HSE06+D3 gives C6H8B2O4 (P-1, no. 2) (biaxial ε∥ = -1.2%, (010) plane) a computed energy band gap of 4.3 eV.